Simulation summary

| Crystal | Symmetry | Functional | Static dielectric constant |
|---|---|---|---|
| cubic Cu3CdTi4O12 | Im-3, no. 204 | r²SCAN and HSE06 | 231.0 |
| double perovskite Sr2ErMoO6 | - | r²SCAN+U and HSE06 | 26.6 |
| Ga2Se2S | Cc | r²SCAN | 10.0 |
| monoclinic GdCuS2 | P2_1/c, no. 14 | r²SCAN and HSE06 | 17.5 |
| BaV2F12 | C2 | r²SCAN and r²SCAN+rVV10 | 5.8 |
| AgMnO2 | Cmcm | r²SCAN+U and HSE06 | 9.9 |
| tetragonal ordered In0.5Al0.5Sb | I-42d, no. 122 | r²SCAN and r²SCAN+rVV10 | 13.7 |
| monoclinic KBPO4F | Cc, no. 9 | r²SCAN | 5.2 |